Computed values

We ran DFT-r2SCAN on the (100) surface of Cs2TlSb (space group Imm2) (9.2 Å film) and found that its electron affinity (EA) is 0.96 eV. When a nanosheet of Mg2SeI2 is calculated with DFT-PBEsol, the electron affinity (EA) is 3.54 eV. We ran r²SCAN+rVV10 on the (010) surface of La2NiTiO6 (space group P21/c) (11.1 Å film) and found that its electron affinity (EA) is 3.44 eV. We ran rev-vdW-DF2 on a nanosheet of ordered W0.5Mo0.5SeTe (space group C2/m) (layer number N = 1) (remark: doubtful) and found that its electron affinity (EA) is 4.28 eV. We ran DFT-HSE06 on the (10-10) facet of MgSr2S3 (space group P-3m1) (film 7.0 angstroms in thickness) and found that its electron affinity (EA) is 2.34 eV. When the (001) facet of MgBaS2 (space group Pnma) (film 13.8 angstroms in thickness) is calculated with rev-vdW-DF2 (remark: doubtful: the cell's symmetry or starting geometry may have kept it from a lower structure), the electron affinity (EA) is 3.59 eV. When the (100) surface of B2NP (space group Pmn21) (4.3 Å film) is calculated with HISS, the electron affinity (EA) is 4.67 eV. When the (100) surface of monoclinic Lu2O3 (space group C2/m) (17.9 Å film) is calculated with DFT-HSE06, the electron affinity (EA) is 1.49 eV. Experiment gives Lu2O3 (Ia-3) an electron affinity of 2 eV. We ran N12 on the (10-10) facet of AgMgCl3 (space group P-31m) (film 17.0 angstroms in thickness) and found that its electron affinity (EA) is 3.91 eV. We ran DFT-HSE06 on the (11-20) facet of Sn2CdPb2S5 (space group R-3m) (film 8.1 angstroms in thickness) and found that its electron affinity (EA) is 3.16 eV. We ran DFT-r2SCAN on the (001) facet of Ti2NiO5 (space group Cmcm) (film 9.8 angstroms in thickness) and found that its electron affinity (EA) is 3.49 eV. When a nanosheet of HfSn2SiO6 (space group R3) (4-layer stack) is calculated with HSEsol (remark: doubtful), the electron affinity (EA) is 2.19 eV.